First-principles data

| compound | method | remark | work of separation [J/m²] |
|---|---|---|---|
| cubic LaZn(111) grown on orthorhombic AlGaN2(010) [wurtzite (10-10)] | r2SCAN+rVV10 | this method failed a lab check: work of separation | 2.41 |